Computed values

We ran PBEsol on Al3GaBP5 (space group Cm) and found that its ΔE_f is -0.40 eV per atom.

We ran PBEsol on monoclinic ordered Ba0.5Sr2.5InGaSn2 (space group C2) and found that its ΔE_f is -0.61 eV per atom.

We ran vdW-DF2 on AsP3 (space group P-1) and found that its ΔE_f is 0.02 eV per atom.

We ran MACE-MPA-0 (machine-learned potential) on tetragonal VRu2Ga (space group P42/mmc) and found that its ΔE_f is -0.39 eV per atom.

When monoclinic W2Mo2NbCrC6 (space group Cm) is calculated with SevenNet-l3i5 (machine-learned potential), the ΔE_f is -0.10 eV per atom.

When rhombohedral RaPtBr6 (space group R-3m) is calculated with PET-MAD-S 1.6 (machine-learned potential), the ΔE_f is -1.30 eV per atom.

When Sn4SSe7 (space group Cm) is calculated with PBEsol (remark: doubtful: it includes the strain energy of another functional's geometry), the ΔE_f is -0.37 eV per atom.

We ran HSE06 on NbW2S3Te3 (space group Cm) (remark: doubtful: it includes the strain energy of another functional's geometry) and found that its ΔE_f is -0.60 eV per atom.

When orthorhombic Y2ScAu (space group Imm2) is calculated with PBEsol, the ΔE_f is -0.42 eV per atom.

We ran r2SCAN+SOC on rhombohedral ordered Ga0.6Al0.4P0.2Sb0.8 (space group R3m) (remark: doubtful: it includes the strain energy of another functional's geometry) and found that its ΔE_f is -0.25 eV per atom.

When trigonal BaCa2Br6 (space group P-31m) is calculated with HSE06, the ΔE_f is -2.34 eV per atom.

When trigonal Rb2KTa2NbO9 (space group P3m1) is calculated with PBEsol, the ΔE_f is -2.64 eV per atom.

When tetragonal CuHg2GaS4 (space group I-42m) is calculated with LAK (remark: doubtful: it includes the strain energy of another functional's geometry), the ΔE_f is -0.41 eV per atom.

We ran HSE06 on tetragonal Pt5Au (space group P4/mmm) (remark: doubtful: it includes the strain energy of another functional's geometry) and found that its ΔE_f is 0.01 eV per atom.

When tetragonal Ti4Fe2PdPtSb4 (space group I-4) is calculated with HSE06, the ΔE_f is -0.57 eV per atom.

We ran PBEsol on hexagonal La3FeGa3Ge2 (space group P-62m) and found that its ΔE_f is -0.63 eV per atom.